{"formula": "monoclinic ordered CuAlSe1.5S0.5", "sg": "C2", "xc": "r²SCAN with HSE06 band edges", "p-type doping limit above the VBM [eV]": -0.23, "n-type doping limit below the CBM [eV]": 1.21}